DFT results

AgAuInSb in P3m1 was studied in PET-OMat-S (machine-learned potential), where its lowest ω_opt(Γ) (< 0 if imaginary) equals 61.71 1/cm.
4H hexagonal Ag was studied in DFT (PBEsol), where its C13 equals 79.94 GPa, its C33 equals 190.7 GPa, its C44 equals 27.20 GPa, its polycrystalline Poisson's ratio ν (Hill average) equals 0.365, its longitudinal sound speed in the polycrystalline material equals 3.960 km s⁻¹ and its transverse wave speed cT in a polycrystalline solid equals 1.825 km s⁻¹. Experimentally, Ag (Fm-3m) has a longitudinal speed of sound of 3.65 km/s (isotropic) and a transverse speed of sound of 1600 m/s. Experimentally, Ag (fcc, Fm-3m) has a Poisson's ratio of 0.38.